Calculated properties

Compound & Space group & Case & Functional & Work function Φ [eV] \\
\hline
MgZn2 & C2/c & (001) surface, 12.1 Å film & r²SCAN & 3.80 \\
(0 0 1)-oriented LiUN$_2$ surface & No. 141 & 16.5 Å thick film & GGA-PBEsol & 1.81 \\